low-density a-InGaZnO4 (ρ = 5.53 g/cm³), O atom (bonded to 2 In and 1 Ga; 3.16 Å from the defect) at interstitial H (charge -1; as a hydroxyl; nearest metals Zn at 2.3 Å, In at 2.5 Å, In at 2.6 Å, In at 3.0 Å and Ga at 3.5 Å) by DFT-r2SCAN (remark: such values missed their lab check; a learned potential made the glass; metals trap two of the electrons, and in HSE06 such forms are almost never as stable as charge +1; includes a lasting rearrangement of the glass) → nuclear quadrupole coupling constant C_Q of ¹⁷O 4.27 MHz, asymmetry ηQ of the quadrupole coupling tensor 0.19